At the rVV10 level, a sheet of B₂CTe [#160] (number of layers: 3) shows an average distance from each atom to its closest neighbor of 1.801 Å, a thickness between the outermost atoms of 15.49 Å and a mean interlayer distance of 6.203 Å. According to DFT-PBEsol, Cl substituting for B (site 1 of 3) in hP12-WB2 [P63/mmc] (1 in 32) has a substitutional energy of 5.96 eV. According to DFT (LDA), the V_Se⁰ defect (site 2 of 3) in Hf₂Se₃Te [#156] (supercell of 24 atoms) has a D(E) averaged from about 0.4 eV below to about 0.4 eV above E_F of 0.337 states/eV per atom. At the DFT-r2SCAN level, the (10-10) surface of NiAs-type MgTe [P63/mmc] (18.1 Å film) shows an electron affinity χ of 4.30 eV. At the DFT-PBE level, SnGe [#216] shows an a of 6.216 Å, a mass density of 5.291 g/cm3, an average distance from each atom to its closest neighbor of 2.692 Å and an average distance between Sn and its 4 nearest neighbours of 2.692 Å. According to MACE-MPA-0+D3(BJ) (machine-learned potential), BaCaZr2O6 [Fm-3m] has a compression modulus of 162 GPa. According to DFT-PBEsol, TiNiSi₂ [#59] has a compression modulus of 150 GPa. At the DFT-PBE level, InGaB₆Sb₈ [#38] shows a cell volume per atom of 21.5 Å³ per atom.